Computed values

[r2SCAN meta-GGA] BaMn₂Bi₂ intermetallic (No. 139): maximum eigenvalue of the hole effective-mass tensor = 2.04 m_0, separation ΔE between the top valence band and the next lower band at the hole band edge = 0.28 eV, closest approach in energy of the next band to the lowest conduction band in the vicinity of the CBM = 0.00 eV, minimum energy spacing between the highest and second-highest valence bands near the band edge = 0.21 eV
[r2SCAN meta-GGA] TeO2 (P-421m): maximum eigenvalue of the hole effective-mass tensor = 3.22 m_0, min[E_VB1(k) − E_VB2(k)] for the top two valence bands near the VBM = 1.21 eV, closest approach in energy of the next band to the lowest conduction band in the vicinity of the CBM = 0.00 eV
[r2SCAN meta-GGA] LiAsTe₂ (No. 9): maximum eigenvalue of the hole effective-mass tensor = 2.37 m_0, separation ΔE between the top valence band and the next lower band at the hole band edge = 0.88 eV, closest approach in energy of the next band to the lowest conduction band in the vicinity of the CBM = 1.19 eV, minimum energy spacing between the highest and second-highest valence bands near the band edge = 0.00 eV, energy separation between the CBM and the opposite-spin conduction band edge = 0.00 eV, absolute VBM offset between spin channels = 0.00 eV
[r2SCAN+rVV10] vacancy-ordered double perovskite Cs₂TeI₆: maximum eigenvalue of the hole effective-mass tensor = 1.32 m_0, separation ΔE between the top valence band and the next lower band at the hole band edge = 0.00 eV, closest approach in energy of the next band to the lowest conduction band in the vicinity of the CBM = 1.27 eV, minimum energy spacing between the highest and second-highest valence bands near the band edge = 0.00 eV, energy separation between the CBM and the opposite-spin conduction band edge = 0.00 eV, absolute VBM offset between spin channels = 0.00 eV
[r2SCAN+rVV10] AlSrSiH (No. 156): maximum eigenvalue of the hole effective-mass tensor = 0.69 m_0, separation ΔE between the top valence band and the next lower band at the hole band edge = 0.22 eV, closest approach in energy of the next band to the lowest conduction band in the vicinity of the CBM = 1.39 eV, minimum energy spacing between the highest and second-highest valence bands near the band edge = 0.16 eV
[r2SCAN meta-GGA] cubic perovskite SnCsI₃: maximum eigenvalue of the hole effective-mass tensor = 0.054 m_0, separation ΔE between the top valence band and the next lower band at the hole band edge = 2.00 eV
[a calculation of effective masses (r2SCAN on HSE06's structure, without spin-orbit coupling)] LiLa₄CuO₈ (lithium lanthanum copper oxide) (No. 65): maximum eigenvalue of the hole effective-mass tensor = 8.26 m_0, separation ΔE between the top valence band and the next lower band at the hole band edge = 1.02 eV, closest approach in energy of the next band to the lowest conduction band in the vicinity of the CBM = 2.97 eV, minimum energy spacing between the highest and second-highest valence bands near the band edge = 0.63 eV
[r2SCAN meta-GGA] Pb₂Li₄Si₃O₁₂ (No. 167): maximum eigenvalue of the hole effective-mass tensor = 7.19 m_0, separation ΔE between the top valence band and the next lower band at the hole band edge = 0.12 eV, closest approach in energy of the next band to the lowest conduction band in the vicinity of the CBM = 0.44 eV, minimum energy spacing between the highest and second-highest valence bands near the band edge = 0.07 eV, energy separation between the CBM and the opposite-spin conduction band edge = 0.00 eV, absolute VBM offset between spin channels = 0.00 eV